First-principles data

Calculations on the reaction N-H* + MoO2Cl2 → N-MoO2Cl* + HCl at a full inhibitor layer of 1,2-ethanedithiol (bound by ethanedithiol + NH2* → C2H5S2* + NH3; 3.4 per nm²) on non-crystalline Si$_3$N$_4$ with 4.3 surface NH$_2$ and 4.3 surface NH per square nanometer (1.16 nm² supercell, gas pressure 10 Pa) with transition-state theory on rev-vdW-DF2//r²SCAN+rVV10 (remark: not checked against measurements; its edge-sharing tetrahedra may be unusually reactive; one patch of a glass that a learned potential made; the reference layer relaxed to a lower form; the slab has a lower form; with estimated vibrations) yield a log10 of the rate constant of the reaction from the adsorbed state in s⁻¹ (400 °C) of 3.4.
With transition-state theory on optB88-vdW//r²SCAN+rVV10, we obtain for the reaction [C6H5N]H* + Hf(NMe2)4 → [C6H5N]Hf(NMe2)3* + HNMe2 (Hf(NMe2)4 = tetrakis(dimethylamido)hafnium) at a full inhibitor layer of aniline (bound by aniline + OH* → C6H6N* + H2O; 2.3 per nm²), less one molecule per cell, on hydroxylated m-ZrO$_2$(-111) with 4.5 × 10¹⁴ bridging OH/cm² (1.33 nm² supercell, gas pressure 10 Pa) (remark: not checked against measurements; from a constrained structure, not a true saddle; the top may be a constrained point on the way into the layer; with estimated vibrations) a log10 of the rate constant of the reaction from the adsorbed state in s⁻¹ (250 °C) of 4.8.
Calculations on the reaction [C2H5S]* + MoO2Cl2 → Cl* + [C2H5S]MoO2Cl at a full inhibitor layer of ethanethiol (bound by EtSH + OH* → C2H5S* + H2O; 4.5 per nm²), less one molecule per cell, on amorphous Al$_2$O$_3$ with 7.2×10¹⁴ OH/cm² (1.11 nm² supercell, gas pressure 10 Pa) with transition-state theory on rev-vdW-DF2//r²SCAN+rVV10 (remark: not checked against measurements; one patch of a glass that a learned potential made; the slab has a lower form; with estimated vibrations) yield a log10 of the rate constant of the reaction from the adsorbed state in s⁻¹ (400 °C) of 7.7.
Calculations on the reaction O-H* + Hf(NMe2)4 → O-Hf(NMe2)3* + HNMe2 (Hf(NMe2)4 = tetrakis(dimethylamido)hafnium) at a full inhibitor layer of ethanethiol (bound by EtSH + OH* → C2H5S* + H2O; 3.3 per nm²), less one molecule per cell, on amorphous HfO$_2$ with 6.7×10¹⁴ OH/cm² (1.19 nm² supercell, gas pressure 10 Pa) with transition-state theory on optB88-vdW//r²SCAN+rVV10 (remark: not checked against measurements; an unconfirmed saddle; one patch of a glass that a learned potential made; with estimated vibrations) yield a log10 of the rate constant of the reaction from the adsorbed state in s⁻¹ (250 °C) of 10.6, a log10 of the reverse rate constant in s⁻¹ (250 °C) of 11.8 and a log10 of the reaction probability per collision (250 °C) of 0.0.
With transition-state theory on rev-vdW-DF2//r²SCAN+rVV10, we obtain for the reaction Mo(CO)5* + H2 → MoH(CO)5* + H* (with that H on an atom that held the fragment) on TiN(111), with a full layer of O in the places of the next N, and H on one O in three, carrying the product of Mo(CO)6 → Mo(CO)5* + CO (0.93 nm² cell, gas at 10 Pa) (remark: not checked against measurements; the precursor's own reaction is doubtful; the saddle may be that of another motion; with estimated vibrations) a log10 of the rate constant of the reaction from the adsorbed state in s⁻¹ (250 °C) of 6.5.
Calculations on the reaction O-[C2H6ClSi]* + Ru(EtCp)2 → O-Ru(EtCp)* + [C2H6ClSi]EtCp (Ru(EtCp)2 = bis(ethylcyclopentadienyl)ruthenium) at a full inhibitor layer of dichlorodimethylsilane (bound by SiMe2Cl2 + H* → SiC2H6Cl* + HCl; 2.8 per nm²) on amorphous SiO$_2$ with 4.1×10¹⁴ OH/cm² (1.45 nm² supercell, gas pressure 10 Pa) with transition-state theory on rev-vdW-DF2//r²SCAN+rVV10 (remark: not checked against measurements; from a constrained structure, not a true saddle; one patch of a glass that a learned potential made; the slab has a lower form; with estimated vibrations) yield a log10 of the rate constant of the reaction from the adsorbed state in s⁻¹ (250 °C) of -36.4.
With transition-state theory on optB88-vdW//r²SCAN+rVV10, we obtain for the reaction [CH3O3S]* + HfCp(NMe2)3 → NMe2* + [CH3O3S]Hf(C5H5)(NMe2)2* (HfCp(NMe2)3 = (cyclopentadienyl)tris(dimethylamido)hafnium) at a full inhibitor layer of methanesulfonic acid (bound by MeSO3H → CH3SO3* + ½ H2; 5.7 per nm²), less one molecule per cell, on bare Ru(0001) surface (1.57 nm² supercell, gas pressure 10 Pa) (remark: not checked against measurements; from a constrained structure, not a true saddle; with estimated vibrations) a log10 of the rate constant of the reaction from the adsorbed state in s⁻¹ (250 °C) of -18.6.
With transition-state theory on optB88-vdW//r²SCAN+rVV10, we obtain for the reaction [C2H3O2]* + HfCl4 → Cl* + [C2H3O2]HfCl3* at a full inhibitor layer of acetic acid (bound by AcOH → C2H3O2* + ½ H2; 7.4 per nm²) on bare W(110) (1.48 nm² cell, gas at 10 Pa) (remark: not checked against measurements; an unconfirmed saddle; with estimated vibrations) a log10 of the rate constant of the reaction from the adsorbed state in s⁻¹ (250 °C) of -15.9.
With transition-state theory on HSE06-D3(BJ)//r²SCAN+rVV10, we obtain for the reaction Ge-H* + aniline → Ge-NHPh* + H2 on Si0.5Ge0.5(100), with OH on each dimer's Si and H on its Ge, on alternate sides of the row (1.22 nm² supercell, gas pressure 10 Pa) (remark: r2SCAN+rVV10 missed its lab check on sticking probabilities; one random arrangement of the alloy; with estimated vibrations) a log10 of the rate constant of the reaction from the adsorbed state in s⁻¹ (250 °C) of -4.3.
With transition-state theory on rev-vdW-DF2//r²SCAN+rVV10, we obtain for the reaction MoCl5 → MoCl4* + Cl* at a full inhibitor layer of trimethoxy(propyl)silane (bound by Si(nPr)(OMe)3 → SiC5H13O2* + CH3O*; 1.3 per nm²) on clean C54-TiSi$_2$(001) (1.57 nm² supercell, gas pressure 10 Pa) (remark: not checked against measurements; an unconfirmed saddle; its electronic state is in doubt; other bonds change too; the inhibitors move aside, over an unknown barrier; the slab has a lower form; with estimated vibrations) a log10 of the rate constant of the reaction from the adsorbed state in s⁻¹ (400 °C) of 12.3.
With transition-state theory on rev-vdW-DF2//r²SCAN+rVV10, we obtain for the reaction AcOH → OAc* + H* (by O-H scission; AcOH = acetic acid) on amorphous WO$_3$ with 4.1 OH/nm² (model of the native oxide on W) (1.46 nm² supercell, gas pressure 10 Pa) (remark: this method missed its lab check on sticking probabilities; a higher saddle may lie on the way; an unconfirmed saddle; one patch of a glass that a learned potential made; with estimated vibrations) a log10 of the rate constant of the reaction from the adsorbed state in s⁻¹ (250 °C) of 5.2.
With transition-state theory on HSE06-D3(BJ)//r²SCAN+rVV10, we obtain for the reaction PH2(tBu) → PH2* + tBu* (PH2(tBu) = (tert-butyl)phosphine) on bare Si(100) in the p(2×2) buckled-dimer reconstruction (1.18 nm² supercell, gas pressure 10 Pa) (remark: r2SCAN+rVV10 missed its lab check on sticking probabilities; a higher saddle may lie on the way; a lower path may exist; with estimated vibrations) a log10 of the rate constant of the reaction from the adsorbed state in s⁻¹ (250 °C) of -3.9.